Computed values

compound; space group; functional; remark; ΔE_mix vs. Fm-3m Cs2SrMnBr6 and Fm-3m Cs2SrMnI6 [meV/atom]
Cs2SrMnI4Br2; I4/mmm; r2SCAN+rVV10; doubtful: the cell and its end members may not have kept one structure; 1.760